Computed values

r2SCAN predicts that the (10$\bar{1}$1) face of Mn$_{3}$Al$_{10}$ (#194) (top layer 2 Al (out of 3 Al), then Mn$_{2}$Al, 3 Al and 2 Al) has a workfunction of 4.33 eV. r2SCAN gives a neutral Sn monovacancy in Ti$_{3}$SnO$_{7}$ (#11) (Sn-rich) (remark: Another defect let the crystal relax to a form that is 3 meV per atom lower, so the crystal is unstable at 0 K) a change in total magnetization of 0.0 Bohr magnetons. HSE06 gives an O monovacancy in SrBiO$_{3}$ (#15) (site 8f at 0.18 0.03 0.37) a trap level E$_{t}$ − E$_{v}$ (0/2−) of 1.08 eV and a trap depth E$_{c}$ − E$_{t}$ (0/2−) of 0.31 eV. r2SCAN gives interstitial Na diffusion in bulk 2H-WSe$_{2}$ (1+ charge state) (remark: r2SCAN's barrier changed by -0.11 eV from the smaller supercell to the larger, so it may not be converged in the cell's size) a migration energy in the (0 0 1) plane of 1.20 eV. r²SCAN with HSE06 band edges predicts that an As monovacancy in CdAsP (#24) has a trap level E$_{t}$ − E$_{v}$ (+/0) of 1.13 eV and a trap depth E$_{c}$ − E$_{t}$ (+/0) of 0.02 eV. r²SCAN with HSE06 band edges predicts that a Mo antisite on the La site in La$_{3}$Mo$_{4}$O$_{16}$F (#2) (site 2i at 0.28 0.66 0.11) has a no. of unpaired e⁻ (charge +3) of 0.00, a no. of unpaired e⁻ (charge +2) of 1, a no. of unpaired e⁻ (charge +1) of 2, a no. of unpaired e⁻ (charge 0) of 3, a no. of unpaired e⁻ (charge -1) of 2 and a no. of unpaired e⁻ (charge -3) of 2. HSE06 predicts that a Cu antisite on the Ag site in AgCu$_{2}$PS$_{4}$ (#121) has a trap level E$_{t}$ − E$_{v}$ (0/2−) of 2.47 eV and a trap depth E$_{c}$ − E$_{t}$ (0/2−) of 0.06 eV. r²SCAN with HSE06 band edges predicts that a Mg monovacancy in chalcopyrite MgGeP$_{2}$ (in the growth that favours it most) has a ΔE$_{f}$(q = +4) with the Fermi energy at the VBM of 1.70 eV, a ΔE$_{f}$(q = +3) with the Fermi energy at the VBM of 1.71 eV, a ΔE$_{f}$(q = +2) with the Fermi energy at the VBM of 1.77 eV, a ΔE$_{f}$(q = -1) with the Fermi energy at the VBM of 3.53 eV and a ΔE$_{f}$(q = -2) with the Fermi energy at the VBM of 4.50 eV. r²SCAN with HSE06 band edges predicts that an Y monovacancy in La$_{2}$YRhO$_{6}$ (#14) (remark: further charges may be stable) has an emission linewidth at room temperature for electron capture by the -2 charge state of 0.51 eV. r2SCAN gives the (10$\bar{1}$10) face of ScTa$_{4}$C$_{5}$ (#166) (top layer ScTa$_{4}$C$_{5}$, then ScTa$_{4}$C$_{5}$) a surface energy of 1.68 J/m². HSE06 gives the (100) face of Hf$_{2}$Pd$_{2}$InSb (#122) (top layer a half-occupied layer of Pd, then Hf$_{2}$InSb, from the bulk band edges) an ionization potential of 4.30 eV. r²SCAN with HSE06 band edges gives a native O interstitial in SrSc$_{2}$(SeO$_{3}$)$_{4}$ (#2) (in the growth that favours it most) (remark: further charges may be stable) a ΔE$_{f}$(q = 0) with the Fermi energy at the VBM of 1.31 eV and a ΔE$_{f}$(q = -2) with the Fermi energy at the VBM of 7.64 eV.